Si(110) with an overlayer of SiO2 (model 2), Si dangling bond (backed by three Si, a centre of the Pb family) (charge -1; 0.9 Å into the Si from the interface; nearest its centre are Si at 0.0 Å, Si at 2.4 Å and Si at 2.4 Å) in a stack; PBEsol on HSE06 geometries (remark: atoms' shifts narrowly missed their lab check; one small model of the interface); change in initial-state Si 2p binding energy caused by the defect at one atom 0.0 Å from its centre: -1.05 eV; defect-induced initial-state Si 2p binding-energy shift averaged over 2 atoms 2.4 Å from the defect center (lower-valued of 2 site types at that distance): -0.52 eV; initial-state Si 2p BE shift due to the defect for the atom with the higher of 2 distinct values 2.4 Å from its center: -0.43 eV; initial-state O 1s core-level shift (CLS) in binding energy due to the defect for a single atom at 3.4 Å from its centre (lower in value of 2 inequivalent sites there): -0.45 eV; initial-state O 1s BE shift due to the defect for the atom with the higher of 2 distinct values 3.4 Å from its center: -0.34 eV; initial-state O 1s core-level shift (CLS) in binding energy due to the defect for a single atom at 3.5 Å from its centre (lower in value of 2 inequivalent sites there): -0.44 eV